Calculated properties

| crystal | symmetry | system | method | remark | result |
|---|---|---|---|---|---|
| monoclinic HfO2 | P21/c | N on O's site next to a vacancy of O, on the O site with 3 Hf neighbours at a mean 2.08 Å and the O site with 3 Hf neighbours at a mean 2.08 Å, net spin 0 μB at charge +3 and 1 μB at charge +2, in a metastable form at charge +2 | HISS | one charge is never the lowest (negative U); such values missed their lab check | full width at half maximum of the emission band at 0 K for electron capture at charge +3 0.51 eV |
| monoclinic ZrO2 | P21/c | Ir on Zr's site, net spin 1 μB at charge -4 and 0 μB at charge -5 | HSE06 | it has rearranged away from the named sites; one charge is never the lowest (negative U); the host also self-traps holes; such values missed their lab check | emission FWHM at 0 K for hole capture in charge state -5 0.47 eV |